Computed values

Cu (Fm-3m), cleavage through a sheet of Si on Cu sites in the (111) plane, 4.52 Si per nm² or 1 per 4 primitive cells of the plane, neutral cell, cut between atomic planes 2.06 Å apart
functional: DFT (r2SCAN)
remark: this method missed its lab check
relaxed ΔW_sep per Si atom (bulk-to-surface E_seg, negative if embrittling): -0.48 eV
relative change in relaxed cleavage energy compared with the pristine crystal: -11.1 %